{"compound": "bare Pt(111)", "system": "reaction Hf(NMe2)4 → C8H23HfN4* + H* (by C-H scission; Hf(NMe2)4 = tetrakis(dimethylamido)hafnium) at a full inhibitor layer of butylphosphonic acid (bound by BuPO3H2 → PC4H10O3* + ½ H2; 4.8 per nm²), less one molecule per cell,, 1.67 nm² cell", "method": "r2SCAN+rVV10", "remark": "the reference layer relaxed to a lower form", "QTAIM charge of the reacting C atom at the transition state [e]": 0.47, "QTAIM charge of the reacting H atom at the transition state [e]": 0.00}
{"compound": "bare Ru(0001)", "system": "reaction Ru(tmm)(CO)3 → C7H5O3Ru* + H* (by C-H scission; Ru(tmm)(CO)3 = tricarbonyl(trimethylenemethane)ruthenium) at a full inhibitor layer of (dimethylamino)dimethyl(octyl)silane (bound by SiMe2(nOct)(NMe2) → SiC12H28N* + ½ H2; 1.9 per nm²), less one molecule per cell,, 1.57 nm² cell", "method": "r2SCAN+rVV10", "remark": "the reference layer relaxed to a lower form", "QTAIM charge of the reacting C atom at the transition state [e]": -0.37, "QTAIM charge of the reacting H atom at the transition state [e]": -0.04}
{"compound": "bare cubic TaN(100), distorted", "system": "reaction Hf(NMe2)4 → C8H23HfN4* + H* (by C-H scission, on the surface's metal atoms; Hf(NMe2)4 = tetrakis(dimethylamido)hafnium) at a full inhibitor layer of 3-hexyne (bound by hexyne → C6H9* + ½ H2; 3.2 per nm²), supercell area of 1.54 nm²", "method": "r2SCAN+rVV10", "remark": "the ideal slab's distortion is peculiar to this cell", "QTAIM charge of the reacting C atom at the transition state [e]": 0.61, "QTAIM charge of the reacting H atom at the transition state [e]": -0.35}
{"compound": "bare W(110)", "system": "reaction Hf(NMe2)4 → C8H23HfN4* + H* (by C-H scission; Hf(NMe2)4 = tetrakis(dimethylamido)hafnium) at a full inhibitor layer of FC6H4NH2 (bound by FC6H4NH2 → C6H5NF* + ½ H2; 2.7 per nm²), 1.48 nm² cell", "method": "r2SCAN+rVV10", "remark": "other bonds change too", "QTAIM charge of the reacting C atom at the transition state [e]": 0.54, "QTAIM charge of the reacting H atom at the transition state [e]": -0.19}